We ran r2SCAN on NbNiB2 (space group Pnma) and found that its interband contribution to ε2 at 0.5 eV is 74, its interband contribution to ε2 at 0.75 eV is 55, its interband contribution to ε2 at 1 eV is 40, its interband contribution to ε2 at 1.25 eV is 28, its interband contribution to ε2 at 1.5 eV is 31 and its interband contribution to ε2 at 2 eV is 23.
We ran r2SCAN on Nb2Fe3Cu (space group P63/mmc) and found that its electronic DOS at the Fermi energy is 0.83 per eV per atom.